Calculated properties

With PBEsol, we obtain for ScPd5Sb (scandium palladium antimonide) (space group P4/mmm) (remark: without LO-TO splitting) a highest zone-center phonon frequency of 238 cm-1.
Calculations on Ta3In (space group P4/mmm) (+2.4% biaxial strain in the (100) plane, other dimensions held) with HISS+SOC (remark: without LO-TO splitting) yield a highest zone-center phonon frequency of 179 cm-1.
Calculations on Y3InS6 (yttrium indium sulfide) (space group R3) with PBEsol (remark: without LO-TO splitting) yield a highest zone-center phonon frequency of 322 cm-1.
Calculations on Zr5Co (space group P4/mmm) (+1.5% shear strain between [100] and [001]) with r2SCAN (remark: without LO-TO splitting) yield a highest zone-center phonon frequency of 206 cm-1.
Calculations on PbSc2GeO6 (space group R3) with PBEsol (remark: without LO-TO splitting) yield a highest zone-center phonon frequency of 674 cm-1.
Calculations on intermetallic Ni3PdCd8 (space group Pm-3m) with r2SCAN (remark: without LO-TO splitting) yield a highest zone-center phonon frequency of 187 cm-1.
With r2SCAN+D3(BJ), we obtain for CuBC4N4 (space group P-43m) (+2.4% biaxial strain in the (111) plane, other dimensions held) (remark: without LO-TO splitting) a highest zone-center phonon frequency of 2288 cm-1.
With PET-OMAD-S (machine-learned potential), we obtain for CsCl-type TlY (space group Pm-3m) (remark: without LO-TO splitting) a highest zone-center phonon frequency of 103 cm-1.